Computed values

CuCrSe2 [R3m, rhombohedral]
functional: DFT-r2SCAN
in-plane electron effective mass m*ab: 1.7 m₀

GdCo2CmO6 [Pmc2_1, orthorhombic]
functional: r2SCAN+U
me* along b: 0.91 m₀
electron effective mass me* along the c direction: 1.1 m₀
effective electron mass in the a direction: 2.0 m₀

Bi4V2O11 [P2_1/c, monoclinic]
functional: DFT-r2SCAN
me* along b: 1.1 m₀
electron effective mass at 14° from the normal to the ab plane: 1.4 m₀
electron effective mass along a direction 14° from [100]: 1.6 m₀

RbMgInAs2 [C2/m, monoclinic]
functional: r2SCAN+rVV10
me* along b: 0.10 m₀
me* at 5° from [101]: 0.22 m₀
me* at 14° from [10−1]: 0.27 m₀

CdAl4As4Se [R3m, rhombohedral]
functional: DFT-r2SCAN
in-plane electron effective mass m*ab: 0.32 m₀
electron effective mass me* along the c direction: 0.50 m₀

Rb2PbO2 [P-1, triclinic]
functional: r2SCAN+rVV10
me* at 13° from [01−1]: 0.48 m₀
me* at 6° from [011]: 1.1 m₀
electron effective mass at 6° from the normal to the bc plane: 1.4 m₀

Ta2O5 [P2/m, monoclinic]
functional: DFT-r2SCAN
me* along b: 0.33 m₀
effective electron mass in the a direction: 2.9 m₀
effective electron mass along c*: 12 m₀

SrGeO3 [R-3, rhombohedral]
functional: DFT-r2SCAN
in-plane electron effective mass m*ab: 0.36 m₀
electron effective mass me* along the c direction: 0.51 m₀

TcIBr3 [Cc]
functional: r2SCAN+rVV10
electron effective mass me* along the c direction: 4.7 m₀
me* along b: 4.9 m₀
electron effective mass perpendicular to the bc plane: 11 m₀

TlIBr [I4/mmm, tetragonal]
functional: r2SCAN+rVV10
in-plane electron effective mass m*ab: 1.9 m₀
electron effective mass me* along the c direction: 0.35 m₀

CdP6N12H4 [Cmce, orthorhombic]
functional: DFT-r2SCAN
me* along b: 0.65 m₀
effective electron mass in the a direction: 0.85 m₀
electron effective mass me* along the c direction: 4.7 m₀

RbMnScTe3 [Cmcm]
functional: r2SCAN+rVV10
electron effective mass me* along the c direction: 0.77 m₀
effective electron mass in the a direction: 1.4 m₀
me* along b: 37 m₀